First-principles data

bare W(110) slab, reaction C5HF6O2* + H2O → Hhfac + OH* at a full inhibitor layer of hexafluoroacetylacetone (enol) (bound by Hhfac → C5HO2F6* + ½ H2; 2.0 per nm²), surface cell area 1.48 nm², p = 10 Pa by transition-state theory on optB88-vdW//r2SCAN+rVV10 (remark: r2SCAN+rVV10 missed its lab check on layers' densities and losses) -> E_a(from adsorbed state, 250 °C) in the Arrhenius rate law 0.53 eV, log10 of the surface reaction rate constant relative to the adsorbed state, k in s⁻¹, T = 250 °C 7.2, log10(k_−1/s⁻¹) for the reverse step at 250 °C 12.0, Arrhenius activation energy for desorption of the gaseous product at 250 °C 3.21 eV, log10 k in s⁻¹ for the product desorption step at 250 °C -10.7, log10 of the reaction probability at 250 °C -22.7
bare Ru(0001) slab, reaction SiMe3(NMe2) → C5H14NSi* + H* (by C-H scission; SiMe3(NMe2) = (dimethylamino)trimethylsilane), surface cell area 1.01 nm², p = 10 Pa by transition-state theory on rev-vdW-DF2//r2SCAN+rVV10 (remark: this method missed its lab check on sticking probabilities) -> E_a(from adsorbed state, 250 °C) in the Arrhenius rate law 0.22 eV, log10 of the surface reaction rate constant relative to the adsorbed state, k in s⁻¹, T = 250 °C 9.9, log10(k_−1/s⁻¹) for the reverse step at 250 °C 3.4, log10 of the reaction probability at 250 °C 0.0
amorphous SiO2 with 4.1 OH/nm², reaction [C4H10O3P]* + Ru(tmm)(CO)3 → [C4H10O3P]Ru(tmm)(CO)2* + CO (Ru(tmm)(CO)3 = tricarbonyl(trimethylenemethane)ruthenium) at a full inhibitor layer of butylphosphonic acid (bound by BuPO3H2 + OH* → PC4H10O3* + H2O; 3.4 per nm²), surface cell area 1.45 nm², p = 10 Pa by transition-state theory on r2SCAN+rVV10 (remark: not checked against measurements; an unconfirmed saddle; one patch of a glass that a learned potential made; the slab has a lower form; with estimated vibrations) -> E_a(from adsorbed state, 250 °C) in the Arrhenius rate law 1.78 eV, log10 of the frequency factor for reaction of the adsorbed molecule in s⁻¹ at 250 °C 11.9, log10 of the surface reaction rate constant relative to the adsorbed state, k in s⁻¹, T = 250 °C -5.2, log10(k_−1/s⁻¹) for the reverse step at 250 °C 7.3, log10 of the reaction probability at 250 °C -17.5
clean amorphous HfO2, reaction Hf(NEtMe)4 → Hf(NEtMe)3* + NEtMe* (Hf(NEtMe)4 = tetrakis(ethylmethylamido)hafnium), surface cell area 1.19 nm², p = 10 Pa by transition-state theory on ωB97M-V//r2SCAN+rVV10 (remark: r2SCAN+rVV10 missed its lab check on sticking probabilities; crowded by its periodic images; one patch of a glass that a learned potential made; the adsorbed molecule has a nearly broken bond) -> E_a(from adsorbed state, 250 °C) in the Arrhenius rate law 0.38 eV, log10 of the surface reaction rate constant relative to the adsorbed state, k in s⁻¹, T = 250 °C 8.4
amorphous TiO2 with 4.1 OH/nm², reaction O-H* + Hf(MeCp)2Me(OMe) → O-Hf(MeCp)2Me* + MeOH (Hf(MeCp)2Me(OMe) = methoxo(methyl)bis(methylcyclopentadienyl)hafnium), surface cell area 1.46 nm², p = 10 Pa by transition-state theory on ωB97M-V//r2SCAN+rVV10 (remark: r2SCAN+rVV10 missed its lab check on sticking probabilities; one patch of a glass that a learned potential made; with estimated vibrations) -> E_a(from adsorbed state, 250 °C) in the Arrhenius rate law 0.54 eV, log10 of the surface reaction rate constant relative to the adsorbed state, k in s⁻¹, T = 250 °C 9.3, log10(k_−1/s⁻¹) for the reverse step at 250 °C 8.3, log10 of the reaction probability at 250 °C 0.0
β-Si3N4(0001) slab with surface densities of 6.0 nm⁻² for Cl and 6.0 nm⁻² for NH, reaction Mo(CO)6 → Mo(CO)5* + CO, surface cell area 1.50 nm², p = 10 Pa by transition-state theory on optB88-vdW//r2SCAN+rVV10 (remark: r2SCAN+rVV10 missed its lab check on sticking probabilities) -> E_a(from adsorbed state, 250 °C) in the Arrhenius rate law 1.49 eV, log10 of the surface reaction rate constant relative to the adsorbed state, k in s⁻¹, T = 250 °C -0.8, log10(k_−1/s⁻¹) for the reverse step at 250 °C 8.3, log10 of the reaction probability at 250 °C -13.9
amorphous Al2O3 with 7.2 OH/nm², reaction O-H* + Mo(NtBu)2(NMe2)2 → O-Mo(NtBu)2(NMe2)* + HNMe2 (Mo(NtBu)2(NMe2)2 = bis(tert-butylimido)bis(dimethylamido)molybdenum) at a full inhibitor layer of bis(dimethylamino)dimethylsilane (bound by SiMe2(NMe2)2 + H* → SiC4H12N* + C2H7N; 1.8 per nm²), surface cell area 1.11 nm², p = 10 Pa by transition-state theory on ωB97M-V//r2SCAN+rVV10 (remark: not checked against measurements; an unconfirmed saddle; crowded by its periodic images; one patch of a glass that a learned potential made; the slab has a lower form; with estimated vibrations) -> E_a(from adsorbed state, 250 °C) in the Arrhenius rate law 1.07 eV, log10 of the surface reaction rate constant relative to the adsorbed state, k in s⁻¹, T = 250 °C -0.8
bare Cu(111) slab, reaction AlMe3 → C3H8Al* + H* (by C-H scission; AlMe3 = trimethylaluminium) at a full inhibitor layer of butanethiol (bound by BuSH → C4H9S* + ½ H2; 6.1 per nm²), less one molecule per cell,, surface cell area 1.48 nm², p = 10 Pa by transition-state theory on r2SCAN+rVV10 (remark: not checked against measurements; an unconfirmed saddle; with estimated vibrations) -> E_a(from adsorbed state, 250 °C) in the Arrhenius rate law 1.04 eV, log10 of the frequency factor for reaction of the adsorbed molecule in s⁻¹ at 250 °C 12.9, log10 of the surface reaction rate constant relative to the adsorbed state, k in s⁻¹, T = 250 °C 2.8, log10(k_−1/s⁻¹) for the reverse step at 250 °C 3.7, log10 of the reaction probability at 250 °C -9.5